DFT results

With ωB97M-V/SMD//B3LYP-D4, we obtain for Si–O bond cleavage in Si(OH)F2-OSi(OH)3 (a cluster model of SiO2) by HF2⁻ in aqueous solution (1 M etchant, 3 more waters treated explicitly, associative channel, distinct from the lowest-lying path found) (remark: this method missed its lab check) an activation free energy at 25 °C (largest rise from the reactants or any earlier minimum) of 47.0 kJ mol⁻¹.
Calculations on the elementary step CH3OH* → CH2OH* + H* on F-covered Mo(110) with 10.7 preadsorbed F atoms per nm² (A = 1.12 nm²) with RPBE//rev-vdW-DF2 (remark: the layer rearranges into a lower form than its reference; the layer has a lower arrangement that the search missed; the barrier may be too high, as the path starts above the reactants' lowest state; counts from the reactant's rearranged layer; the top may be too high, as its layer is in a higher form than the reactant's) yield an activation energy from the adsorbed reactant of 1.35 eV.
With PBEsol ΔSCF on r2SCAN+rVV10 geometries, we obtain for a Mo atom (in ClMo; bonded to Cl, and to 4 W of the surface) of the adsorbed product of the step MoCl3* → MoCl2* + Cl* (earlier: MoCl5 dissociates at its bond to Cl, then the fragment gives Cl to the face) on adsorbate-free W(110) (adsorbate coverage of 0.88 per nm²) (remark: not checked against measurements; one Cl had left the Mo atom beforehand, which the equation doesn't show; the product may have lower forms; less sure for a transition metal in a compound) a vacuum-referenced Mo 3d5/2 binding-energy shift from Mo bonded to 6 C in gas-phase molybdenum hexacarbonyl (using the adsorbate-free surface's work function) of -2.67 eV.
With r²SCAN, we obtain for substitutional Cu on the N site in TiAlN2 [I41/amd] (alloy with an ordered atomic arrangement) a Cu Bader charge of -1.65 e, an atomic magnetic moment of copper of 0.0 μB, a relaxation volume of 11.5 Å3, a closest Cu-Ti contact of 2.19 angstrom and a closest Cu-Al contact of 2.24 angstrom.